[r²SCAN] Ti4CN2 (space group Cmcm, orthorhombic): field gradient Vzz (C) = 1.89 ×10²¹ V/m², field gradient's asymmetry (C) = 0.66, field gradient Vzz (N) = -0.71 ×10²¹ V/m², field gradient's asymmetry (N) = 0.10, quadrupole coupling size (N) = 0.353 MHz, highest NQR line (N) = 0.274 MHz
[r²SCAN] Cs4BaP6O18 (space group P31c, trigonal): mean Bader basin volume (Cs) = 37.1 Å³, mean Bader basin volume (Ba) = 24.6 Å³, mean Bader basin volume (P) = 3.0 Å³, mean Bader basin volume (O) = 17.7 Å³
[r²SCAN] CaNi5P2 (calcium nickel phosphide) (space group Immm, orthorhombic): interband ε2 (0.5 eV) = 88, interband ε2 (0.75 eV) = 44, interband ε2 (1 eV) = 27, interband ε2 (1.25 eV) = 23, interband ε2 (1.5 eV) = 20, interband ε2 (2 eV) = 14
[r²SCAN+rVV10 shifted to the HSE06 gap] Fr3Rb2Br5 (francium rubidium bromide) (space group C2/m, monoclinic): refractive index at long wavelengths = 1.64, electronic permittivity = 2.69, refractive index at 589 nm = 1.66, birefringence at long wavelengths = 0.002, birefringence at 589 nm = 0.002, Abbe number = 37